With r²SCAN, we obtain for Fe5Rh (space group P4/mmm) an absorption cross section per unit volume of a small sphere in water from 400 to 700 nm of 12 μm²/μm³ and an absorption cross section per unit volume of a small sphere in water from 700 to 1350 nm of 5.6 μm²/μm³.
Calculations on HoAuSn (space group P6_3mc) with r²SCAN yield an absorption cross section per unit volume of a small sphere in water from 400 to 700 nm of 9.9 μm²/μm³ and an absorption cross section per unit volume of a small sphere in water from 700 to 1350 nm of 2.5 μm²/μm³.
With r²SCAN, we obtain for LaNi2RuB (space group P4/mmm) an absorption cross section per unit volume of a small sphere in water from 400 to 700 nm of 11 μm²/μm³ and an absorption cross section per unit volume of a small sphere in water from 700 to 1350 nm of 3.8 μm²/μm³.
With r²SCAN, we obtain for Ag5AuSn2 (space group Pbam) an absorption cross section per unit volume of a small sphere in water from 400 to 700 nm of 18 μm²/μm³ and an absorption cross section per unit volume of a small sphere in water from 700 to 1350 nm of 2.3 μm²/μm³.